We ran r2SCAN on HSE06 geometries on the C_O-S_O associate in monoclinic HfO₂ (charge -1, spin 1/2, on the O site with 4 Hf at a mean 2.20 Å and the O site with 3 Hf at a mean 2.08 Å, about C1 symmetry, nucleus: Hf with 5 O at 2.04 to 2.35 Å, 1 C at 2.17 Å and 1 S at 2.54 Å, 2.17 Å from the atom with the most spin) (remark: this charge is never the stable one) and found that its spin density integrated over the atom's Voronoi cell is 0.020 electrons.